[r2SCAN meta-GGA] monoclinic ordered Mg0.5Zn0.5Br2 [No. 10]: crystal density = 4.17 g/cc, cohesive energy of the solid = 2.76 eV/atom
[r2SCAN+rVV10] CsSrH3 [Pm-3m]: crystal density = 3.30 g/cc, energy relative to competing phases = 30 meV/atom, cohesive energy of the solid = 2.45 eV/atom
[r2SCAN+rVV10] monoclinic ordered In2Te3.5Se1.5 [No. 10]: crystal density = 5.77 g/cc, energy relative to competing phases = 11 meV/atom, cohesive energy of the solid = 2.97 eV/atom
[r2SCAN+rVV10] orthorhombic Mg2S4Sn [No. 65]: crystal density = 3.48 g/cc, energy relative to competing phases = -4 meV/atom, cohesive energy of the solid = 3.95 eV/atom [experiment: Mg2S4Sn (orthorhombic, Pnma): density 3.237 g/cm³ (single crystal, calculated from X-ray cell)]